Computed values

Task: estimate the r²SCAN result for ordered Al₀.₂₅In₀.₇₅As (No. 215) (with the lattice vectors of AlIn₃P₄).
Answer: wavenumber of the lowest-lying optical phonon at the Brillouin zone centre (negative if imaginary) 36.52 cm-1

Task: estimate the PBE result for Al3 As2 P1 (No. 119) (under uniaxial strain of -1.5% in the [100] direction).
Answer: wavenumber of the lowest-lying optical phonon at the Brillouin zone centre (negative if imaginary) 91.25 cm-1, one-third of the trace of the high-frequency dielectric tensor 8.970 and zero-frequency electronic refractive index (directional average) 2.995

Task: estimate the PET-MAD-S 1.6 (machine-learned potential) result for Ga2 Ge1 Te4 (No. 119).
Answer: wavenumber of the lowest-lying optical phonon at the Brillouin zone centre (negative if imaginary) -106.1 cm-1

Task: estimate the r²SCAN result for ordered AlP₀.₂₅As₀.₅Sb₀.₂₅ (No. 160) (under uniaxial strain of +1% in the [0001] direction).
Answer: wavenumber of the lowest-lying optical phonon at the Brillouin zone centre (negative if imaginary) 54.29 cm-1